{"compound": "tetragonal NaBeVO4", "space_group": "No. 82", "method": "HSE06 hybrid DFT", "calculated VBM–CBM gap [eV]": 5.28}